First-principles data

* hexagonal MgNiP in #187: PBEsol (remark: without LO-TO splitting) highest-frequency Γ mode without LO–TO splitting 412 1/cm
* monoclinic Sr2MnHgO2Se2 in #8: r2SCAN+rVV10 average electron effective mass 0.23 mₑ